First-principles data

* CdHgZn6Se8 (P-42m), neutral Se vacancy (next to 1 Cd and 3 Zn), 32-atom cell: hybrid DFT (HSE06) calculated widest gap near the Fermi level 1.781 eV, calculated gap between filled and empty levels 1.781 eV
* Ag3CuAl3(110) surface (I4mm, #107), film thickness 4.2 Å: DFT (r2SCAN) mean distance to the nearest neighbour 2.607 Å, distance between the film's outermost nuclei 2.656 Å, shortest distance between two atoms 2.461 Å
* ScMnF5 (C2/c, #15), Va(F)⁰ center (site 1 of 3), 28-atom cell, μ_i = μ_i(pure element): optPBE-vdW (remark: doubtful: it includes the strain energy of another functional's geometry) defect formation energy 6.2 eV
* Sc6Sb2P (P-62m, #189): vdW-DF-cx energy of formation -0.9 eV/atom